First-principles data

1. triclinic CrMn₇La₂Ca₆O₂₄ (space group P-1): r2SCAN+U formation energy from the elements -2.69 eV per atom
2. orthorhombic Al₃AuY (space group Pnma): DFT-r2SCAN formation energy from the elements -0.55 eV per atom
3. orthorhombic ThAuFrTe₃ (space group Cmcm): r2SCAN+rVV10 formation energy from the elements -1.16 eV per atom
4. orthorhombic Ru₅Mg₄P₂ (space group Pbam): DFT-r2SCAN formation energy from the elements -0.39 eV per atom
5. tetragonal ZrHfGe (space group I4/mmm): DFT-r2SCAN formation energy from the elements -0.68 eV per atom
6. Cs3Pd2Cl7 (space group I4/mmm): r2SCAN+rVV10 formation energy from the elements -1.59 eV per atom
7. monoclinic Tl₂OsCl₆ (thallium hexachloroosmate) (space group C2/m): r2SCAN+rVV10 formation energy from the elements -0.98 eV per atom
8. triclinic C₂₄H₃₂N₆NiO₁₂ (space group P-1): r2SCAN+rVV10 formation energy from the elements -0.44 eV per atom
9. Ti5NbSn2 (space group I4/mmm): DFT-r2SCAN formation energy from the elements -0.31 eV per atom
10. Cs7Au5O2 (space group Immm): DFT-r2SCAN formation energy from the elements -0.70 eV per atom
11. tetragonal AlNi₇P₂ (space group I4/mmm): DFT-r2SCAN formation energy from the elements -0.52 eV per atom
12. monoclinic C₁₀H₈Br₄Cu₂S₈ (space group P2₁/c): r2SCAN+rVV10 formation energy from the elements 0.00 eV per atom
13. monoclinic Zn₆Au₂Ag (space group C2/m): DFT-r2SCAN formation energy from the elements -0.10 eV per atom
14. CsRbGeF6 (space group P312): DFT-r2SCAN formation energy from the elements -2.94 eV per atom
15. cubic Fe₄MnY (space group F-43m): DFT-r2SCAN formation energy from the elements 0.08 eV per atom
16. tetragonal Ni₂CaAsP (space group I4mm): DFT-r2SCAN formation energy from the elements -0.82 eV per atom
17. monoclinic Fe₂CdRbBr₈ (space group C2/m): r2SCAN+U+rVV10 formation energy from the elements -0.95 eV per atom
18. tetragonal Ir₄WTi₅ (space group P4/mmm): DFT-r2SCAN formation energy from the elements -0.75 eV per atom
19. triclinic C₁₅H₁₄N₂OSe (space group P-1): r2SCAN+rVV10 formation energy from the elements -0.04 eV per atom
20. C16H18O4 (space group P21/c): r2SCAN+rVV10 formation energy from the elements -0.23 eV per atom
21. monoclinic TlNa₂KI₄ (space group P2/m): r2SCAN+rVV10 formation energy from the elements -1.33 eV per atom
22. orthorhombic PuSr₂KO₅ (space group Immm): r2SCAN+U formation energy from the elements -2.90 eV per atom
23. triclinic Co₅NiMgO₁₂ (space group P1): r2SCAN+U+rVV10 formation energy from the elements -1.12 eV per atom
24. trigonal Mn₂YbSb₂ (space group P-3m1): r2SCAN+rVV10 formation energy from the elements -0.61 eV per atom
25. RbK2In3F12 (space group R-3m): DFT-r2SCAN formation energy from the elements -2.89 eV per atom
26. rhombohedral Mn₂Cs₃Br₈ (space group R-3m): r2SCAN+U+rVV10 formation energy from the elements -1.51 eV per atom
27. orthorhombic Ga₆MgLa (space group Pmm2): DFT-r2SCAN formation energy from the elements -0.27 eV per atom
28. orthorhombic VAg₈S₆ (space group Pmn2₁): DFT-r2SCAN formation energy from the elements -0.30 eV per atom
29. trigonal Y₃AsSe₂ (space group P-3m1): DFT-r2SCAN formation energy from the elements -1.99 eV per atom
30. tetragonal Au₄Pd₂Ca (space group I4/mmm): DFT-r2SCAN formation energy from the elements -0.46 eV per atom
31. Cu2(SeO3)2·H2O (space group P21/c): r2SCAN+U formation energy from the elements -0.94 eV per atom
32. monoclinic In₅Zn (space group C2/m): DFT-r2SCAN formation energy from the elements 0.06 eV per atom